Calculated properties

formula  symmetry  case  method  remark  result
RhF4* on Si-terminated RhSi(011) (MnP prototype, b < a < c) at a preadsorbed F coverage of 7.6 nm⁻²  -  1.58 nm² surface supercell  optB88-vdW//rev-vdW-DF2  the same calculation in rev-vdW-DF2 missed its lab check on clean surfaces; the surface itself rearranges; an adsorbed state may be short-lived; the search may have missed a lower arrangement of the layer  adsorption energy ΔE_ads (exothermic negative) -5.03 eV; ΔΔE_ads vs. clean surface (positive = weaker binding) 1.02 eV
monoclinic HfO2  P21/c  W on Hf's site next to a vacancy of O, on the O site with 3 Hf neighbours at a mean 2.08 Å, net spin 3 μB at charge -1 and 2 μB at charge -2  HISS + one-dimensional multiphonon theory with HSE06 coupling  the spin is unsure; the carrier changes its orbital on the way; from an extrapolated curve; other routes probably dominate; such values missed their lab check badly, and real capture can be far faster  direct multiphonon-emission cross section for conduction-band electron capture at 300 K, q = -1 1.5e-18 cm²
Ni(CH2CHCH2)2 on Al-terminated NiAl(100)  -  -  detailed balance with unit sticking on RPBE//rev-vdW-DF2  the same calculation in rev-vdW-DF2 missed its lab check on binding energies  log10 k_des(200 °C) in s⁻¹ -3.9; log10 k_des(300 °C) in s⁻¹ 0.1; log10 k_des(400 °C) in s⁻¹ 2.8
rutile tin dioxide  -  N-on-O substitution neighboring a Zn-on-Sn substitution, lowest-energy configuration for each charge state  hybrid DFT (HSE06)  the supercell may bias an open shell's anisotropy; not checked against measurements  ΔE^f (q = 0, hydrostatic, ΔV/V0 = -1.5%) 63 meV; ΔE^f (q = 0, hydrostatic, ΔV/V0 = +1.5%) -77 meV; formation enthalpy change of the defect in charge state 0 with -2% equibiaxial strain in the (001) plane -69 meV; formation enthalpy change of the defect in charge state 0 with +2% equibiaxial strain in the (001) plane 0 meV; E_form(ε = -1%) − E_form(ε = 0), uniaxial σ ∥ [100], q = 0, lowest-energy orientation -44 meV; E_form(ε = +1%) − E_form(ε = 0), uniaxial σ ∥ [100], q = 0, lowest-energy orientation -37 meV